PBEsol predicts that CaAuAs (space group P-6m2) has a density of 7.770 g/cm³, a mean distance to the nearest neighbour of 2.746 Å, a lattice constant a of 4.333 Å, a lattice constant c of 4.100 Å and a shortest distance from Au to another atom of 2.502 Å.
r²SCAN gives Lu₃Ag₂Al (space group P-3m1) a density of 9.624 g/cm³, a mean distance to the nearest neighbour of 3.014 Å, a lattice constant a of 4.993 Å, a lattice constant c of 6.135 Å and a mean distance from the Lu site to its 14 nearest neighbours of 3.265 Å.
r²SCAN predicts that KNaHfF₆ (space group P312) has a density of 3.748 g/cm³, a mean distance to the nearest neighbour of 2.112 Å, a lattice constant a of 5.799 Å and a mean distance from the Hf site to its 6 nearest neighbours of 2.005 Å.
r²SCAN gives ordered Cd₀.₅Mg₀.₅S₀.₂₅Te₀.₅Se₀.₂₅ (space group Amm2) a density of 4.448 g/cm³, a mean distance to the nearest neighbour of 2.613 Å, a lattice constant a of 4.398 Å, a lattice constant b of 8.830 Å, a lattice constant c of 12.30 Å and a mean distance from Se to its 4 nearest neighbours of 2.635 Å.
r²SCAN gives Ir₃PtSn₈ (space group Pm-3m) a density of 10.99 g/cm³, a mean distance to the nearest neighbour of 2.759 Å, a lattice constant a of 6.384 Å, a mean distance from Pt to its 8 nearest neighbours of 2.788 Å and a mean distance from Ir to its 8 nearest neighbours of 2.756 Å.
r²SCAN gives IrCu₂Al (space group P2/m) a density of 11.24 g/cm³, a mean distance to the nearest neighbour of 2.535 Å, a lattice constant a of 4.170 Å, a lattice constant b of 2.883 Å, a lattice constant c of 4.340 Å and a β of the conventional cell of 101.3 °.
HSE06 gives BaSrCdP₂ (space group Cmc2₁) a density of 4.634 g/cm³, a mean distance to the nearest neighbour of 2.846 Å, a lattice constant a of 4.422 Å, a lattice constant b of 17.20 Å, a lattice constant c of 7.525 Å and a mean distance from the Cd site to its 4 nearest neighbours of 2.713 Å.
r²SCAN+D3(BJ) predicts that HfTh₂O₃I₆ (space group Cm) has a density of 7.363 g/cm³, a mean distance to the nearest neighbour of 2.686 Å, a lattice constant a of 6.785 Å, a lattice constant b of 11.75 Å, a lattice constant c of 8.519 Å and a β of the conventional cell of 105.4 °.
r²SCAN predicts that CaLaAuCu (space group P3m1) has a density of 6.859 g/cm³, a mean distance to the nearest neighbour of 2.786 Å, a lattice constant a of 4.927 Å, a lattice constant c of 5.061 Å and a mean distance from the Au site to its 2 nearest neighbours of 2.530 Å.
r²SCAN predicts that SrHfF₆ (space group Fm-3m) has a density of 3.658 g/cm³, a mean distance to the nearest neighbour of 2.054 Å, a lattice constant a of 8.837 Å and a mean distance from the Sr site to its 6 nearest neighbours of 2.416 Å.
r²SCAN predicts that Ba2HgIn (space group Fm-3m) has a density of 6.503 g/cm³, a mean distance to the nearest neighbour of 3.658 Å, a lattice constant a of 8.447 Å and a mean distance from the Hg site to its 8 nearest neighbours of 3.658 Å.
r²SCAN gives La₂Ni₃P₄ (space group P-4m2) a density of 6.397 g/cm³, a mean distance to the nearest neighbour of 2.450 Å, a lattice constant a of 4.032 Å, a lattice constant c of 9.226 Å and a mean distance from the La site to its 15 nearest neighbours of 3.109 Å.
r²SCAN gives Ga₄BSb₅ (space group Imm2) a density of 5.647 g/cm³, a mean distance to the nearest neighbour of 2.508 Å, a lattice constant a of 4.198 Å, a lattice constant b of 21.08 Å, a lattice constant c of 5.969 Å and a mean distance from the Ga site to its 4 nearest neighbours of 2.637 Å.
r²SCAN gives Ra₂ZrSnO₆ (space group Fm-3m) ((001) plane strained biaxially by +2%) a density of 8.212 g/cm³, a mean distance to the nearest neighbour of 2.283 Å, a shortest distance from Ra to its first shell of neighbours of 2.988 Å, a longest distance from Ra to its first shell of neighbours of 3.036 Å and a strain normal to the (001) plane of -1.273 %.
r²SCAN gives MgRhCu₂ (space group I-4m2) a density of 7.944 g/cm³, a mean distance to the nearest neighbour of 2.632 Å, a lattice constant a of 3.844 Å, a lattice constant c of 7.196 Å and a mean distance from the Rh site to its 12 nearest neighbours of 2.661 Å.
r²SCAN gives Be₂CdZn₂Te₅ (space group R3m) a density of 5.447 g/cm³, a mean distance to the nearest neighbour of 2.550 Å, a lattice constant a of 4.247 Å, a lattice constant c of 52.65 Å and a mean distance from the Te site to its first shell of neighbours of 2.591 Å.
r²SCAN predicts that ZrV₂CuN (space group P4/mmm) has a density of 6.698 g/cm³, a mean distance to the nearest neighbour of 2.160 Å, a lattice constant a of 3.886 Å, a lattice constant c of 4.443 Å and a mean distance from the V site to its 2 nearest neighbours of 1.943 Å.
r²SCAN predicts that FeRhAl₂ (space group P4/mmm) has a density of 7.161 g/cm³, a mean distance to the nearest neighbour of 2.496 Å, a lattice constant a of 2.907 Å, a lattice constant c of 5.839 Å and a mean distance from the Rh site to its 14 nearest neighbours of 2.719 Å.
r²SCAN predicts that ordered LaHf₀.₂₅Zr₀.₇₅Ge (space group C2/m) has a density of 7.068 g/cm³, a mean distance to the nearest neighbour of 2.990 Å, a lattice constant a of 6.066 Å, a lattice constant b of 16.58 Å, a lattice constant c of 6.066 Å and a β of the conventional cell of 90.45 °.
r²SCAN predicts that Hf₃Ga (space group Pm-3n) has a density of 12.59 g/cm³, a mean distance to the nearest neighbour of 2.793 Å, a lattice constant a of 5.425 Å and a mean distance from the Hf site to its 14 nearest neighbours of 3.152 Å.
r²SCAN+D3(BJ) predicts that SnReS₄ (space group R3m) has a density of 5.943 g/cm³, a mean distance to the nearest neighbour of 2.487 Å, a lattice constant a of 3.416 Å, a lattice constant c of 35.92 Å and a mean distance from the Re site to its 6 nearest neighbours of 2.419 Å.
r²SCAN predicts that VPt₂ (space group I4/mmm) has a density of 16.57 g/cm³, a mean distance to the nearest neighbour of 2.647 Å, a lattice constant a of 3.260 Å, a lattice constant c of 8.322 Å and a mean distance from the V site to its 10 nearest neighbours of 2.693 Å.
PBEsol gives ordered Ba₀.₂₅Sr₀.₇₅O₂ (space group Imm2) a density of 4.080 g/cm³, a mean distance to the nearest neighbour of 1.828 Å, a lattice constant a of 5.345 Å, a lattice constant b of 9.893 Å, a lattice constant c of 8.130 Å and a mean distance from Sr to its 8 nearest neighbours of 2.546 Å.
PBEsol gives ordered InTe₀.₇₅S₀.₂₅ (space group Pm) a density of 6.336 g/cm³, a mean distance to the nearest neighbour of 2.742 Å, a lattice constant a of 4.650 Å, a lattice constant b of 4.309 Å, a lattice constant c of 11.44 Å and a β of the conventional cell of 91.39 °.
r²SCAN predicts that Al₆GaP₃As₄ (space group R3m) has a density of 3.392 g/cm³, a mean distance to the nearest neighbour of 2.403 Å, a lattice constant a of 3.952 Å, a lattice constant c of 67.78 Å and a mean distance from the Al site to its 4 nearest neighbours of 2.421 Å.
r²SCAN gives Pb3GeSi6 (space group R3m) a density of 5.534 g/cm³, a mean distance to the nearest neighbour of 2.476 Å, a lattice constant a of 4.164 Å, a lattice constant c of 51.73 Å and a mean distance from the Pb site to its 4 nearest neighbours of 2.639 Å.
r²SCAN gives Cd₃In₂GaBi₃S₃ (space group Cm) a density of 6.118 g/cm³, a mean distance to the nearest neighbour of 2.574 Å, a lattice constant a of 7.719 Å, a lattice constant b of 13.38 Å, a lattice constant c of 7.595 Å and a β of the conventional cell of 109.7 °.
r²SCAN gives ordered Cd₀.₅Zn₀.₅S (space group P3m1) a density of 4.482 g/cm³, a mean distance to the nearest neighbour of 2.388 Å, a lattice constant a of 3.966 Å, a lattice constant c of 6.580 Å and a shortest distance from Cd to another atom of 2.504 Å.
HSE06 predicts that RbAgSe (space group P4/nmm) has a density of 5.273 g/cm³, a mean distance to the nearest neighbour of 3.033 Å, a lattice constant a of 4.654 Å, a lattice constant c of 7.919 Å and a mean distance from the Ag site to its 4 nearest neighbours of 2.815 Å.
r²SCAN gives BaFeAsO₆ (space group P312) (remark: not the ground state) a density of 4.987 g/cm³, a mean distance to the nearest neighbour of 1.927 Å, a lattice constant a of 4.908 Å, a lattice constant c of 5.811 Å and a mean distance from the Fe site to its 6 nearest neighbours of 1.849 Å.
r²SCAN gives TaRuIrAl (space group Pmmm) a density of 14.06 g/cm³, a mean distance to the nearest neighbour of 2.673 Å, a lattice constant a of 3.369 Å, a lattice constant b of 4.151 Å, a lattice constant c of 4.234 Å and a mean distance from the Al site to its 12 nearest neighbours of 2.781 Å.
r²SCAN gives CaHg₃F₈ (space group Pm-3m) a density of 7.758 g/cm³, a mean distance to the nearest neighbour of 2.376 Å, a lattice constant a of 5.539 Å, a mean distance from Ca to its 8 nearest neighbours of 2.365 Å and a mean distance from Hg to its 8 nearest neighbours of 2.410 Å.